[DFT-LDA] NiNbS4 (P-6m2): mean density of states in a window of roughly ±0.2 eV centred on EF = 0.549 states/eV per atom
[DFT-LDA] CoAgSi2 (Pmc2_1), ε_biax = -1% in the (100) plane: mean density of states in a window of roughly ±0.2 eV centred on EF = 0.361 states/eV per atom
[r2SCAN meta-GGA] SrCaRuO4 (I4mm): mean density of states in a window of roughly ±0.2 eV centred on EF = 0.458 states/eV per atom
[DFT (PBEsol)] CoAuCu2Zn4 (Pmmm): mean density of states in a window of roughly ±0.2 eV centred on EF = 0.446 states/eV per atom
[DFT (PBE)] SnRuN2 (R3m): mean density of states in a window of roughly ±0.2 eV centred on EF = 0.410 states/eV per atom, Fermi-surface average of vF = 2.599 10⁵ m/s
[DFT (PBE)] AgCu3Ni2Sn2 (R3m), pressurized to 5 GPa: mean density of states in a window of roughly ±0.2 eV centred on EF = 0.395 states/eV per atom
[r2SCAN meta-GGA] Sr2TiNbS6 (P4/mmm) (remark: doubtful): mean density of states in a window of roughly ±0.2 eV centred on EF = 0.219 states/eV per atom
[r2SCAN meta-GGA] BaFe2SnO6 (P4/mmm), pressurized to 1.5 GPa: mean density of states in a window of roughly ±0.2 eV centred on EF = 0.346 states/eV per atom, spin polarization ratio near the Fermi energy = 19.23 %, highest spin moment of any atom = 3.204 μB
[DFT (PBEsol)] LaZnFeO4 (R3m), same cell size and shape as LuZnFeO4: mean density of states in a window of roughly ±0.2 eV centred on EF = 0.552 states/eV per atom, spin polarization ratio near the Fermi energy = -83.15 %, highest spin moment of any atom = 2.560 μB
[PW91] GaInAsSb (C2/m): mean density of states in a window of roughly ±0.2 eV centred on EF = 0.384 states/eV per atom, Fermi-surface average of vF = 10.14 10⁵ m/s
[DFT (PBE)] MnPtGa (P6_3/mmc), ε_biax = -2.4% in the (0001) plane: mean density of states in a window of roughly ±0.2 eV centred on EF = 0.529 states/eV per atom, spin polarization ratio near the Fermi energy = -39.94 %, highest spin moment of any atom = 3.141 μB
[WC] ZrSnSe4, two-dimensional (2D) nanosheet: mean density of states in a window of roughly ±0.2 eV centred on EF = 0.202 states/eV per atom
[DFT-LDA] Ni2CuSn (Fm-3m): mean density of states in a window of roughly ±0.2 eV centred on EF = 0.510 states/eV per atom, Fermi-surface average of vF = 6.537 10⁵ m/s
[DFT (PBEsol)] Tl4C3 (R-3m): mean density of states in a window of roughly ±0.2 eV centred on EF = 0.185 states/eV per atom
[AM05] simple cubic Bi (Pm-3m): mean density of states in a window of roughly ±0.2 eV centred on EF = 0.551 states/eV per atom, Fermi-surface average of vF = 16.95 10⁵ m/s
[DFT-LDA] PtCoSi2 (Pmc2_1), -1.2% uniaxial strain parallel to [100]: mean density of states in a window of roughly ±0.2 eV centred on EF = 0.252 states/eV per atom, energy difference ΔE with respect to the unstrained lattice = 0.909 meV/atom, axial stress under uniaxial loading (tensile positive) = -1.464 GPa
[DFT (PBEsol)] NiSi (F-43m): mean density of states in a window of roughly ±0.2 eV centred on EF = 0.490 states/eV per atom, Fermi-surface average of vF = 8.319 10⁵ m/s
[DFT (PBE)] Ni2AsBi (P-6m2), ε_biax = +1.5% in the (0001) plane: mean density of states in a window of roughly ±0.2 eV centred on EF = 0.662 states/eV per atom, Fermi-surface average of vF = 5.238 10⁵ m/s
[DFT-LDA] 1T-TaSe2 (P-3m1): mean density of states in a window of roughly ±0.2 eV centred on EF = 0.472 states/eV per atom, Fermi-surface average of vF = 5.922 10⁵ m/s
[revPBE] rhombohedral double perovskite Ba2LaIrO6, ε_biax = +2.4% in the (0001) plane: mean density of states in a window of roughly ±0.2 eV centred on EF = 0.375 states/eV per atom, spin polarization ratio near the Fermi energy = -92.68 %, highest spin moment of any atom = 1.147 μB
[DFT (PBE)] Sc2YBAs4 (Pmmm), pressurized to 5 GPa: mean density of states in a window of roughly ±0.2 eV centred on EF = 0.338 states/eV per atom
[DFT (PBE)] CoCu (Pmm2): mean density of states in a window of roughly ±0.2 eV centred on EF = 1.059 states/eV per atom, spin polarization ratio near the Fermi energy = -68.34 %, highest spin moment of any atom = 1.598 μB
[rev-vdW-DF2] Cd2Si2P3I3 (Cm): mean density of states in a window of roughly ±0.2 eV centred on EF = 0.220 states/eV per atom
[MS2] ordered In0.5Ga0.5Bi (P4/mmm), ε_biax = +4.5% in the (001) plane: mean density of states in a window of roughly ±0.2 eV centred on EF = 0.538 states/eV per atom
[WC] HfC (P6_3/mmc): mean density of states in a window of roughly ±0.2 eV centred on EF = 0.085 states/eV per atom
[DFT (PBEsol)] ordered Hf0.5Ti0.5C (R-3m): mean density of states in a window of roughly ±0.2 eV centred on EF = 0.150 states/eV per atom
[r²SCAN+rVV10] beta-WB (Cmcm): mean density of states in a window of roughly ±0.2 eV centred on EF = 0.368 states/eV per atom, Fermi-surface average of vF = 7.067 10⁵ m/s
[PBE+D3(BJ)] AgNSe2 (Imm2): mean density of states in a window of roughly ±0.2 eV centred on EF = 0.498 states/eV per atom, Fermi-surface average of vF = 4.782 10⁵ m/s
[DFT (PBE)] Fe3Co (Cmmm), +3% uniaxial strain parallel to [010]: mean density of states in a window of roughly ±0.2 eV centred on EF = 0.692 states/eV per atom, Fermi-surface average of vF = 3.593 10⁵ m/s, spin polarization ratio near the Fermi energy = -26.75 %, highest spin moment of any atom = 2.553 μB, energy difference ΔE with respect to the unstrained lattice = 7.032 meV/atom, axial stress under uniaxial loading (tensile positive) = 6.710 GPa
[optB88-vdW] Ru5Ir (P-6m2): mean density of states in a window of roughly ±0.2 eV centred on EF = 0.819 states/eV per atom
[DFT-LDA] AlB2-type HoB2, ε_biax = -1% in the (0001) plane (remark: doubtful): mean density of states in a window of roughly ±0.2 eV centred on EF = 4.314 states/eV per atom, spin polarization ratio near the Fermi energy = -92.75 %
[optB88-vdW] Co4HfZrSi4 (C2/m): mean density of states in a window of roughly ±0.2 eV centred on EF = 0.509 states/eV per atom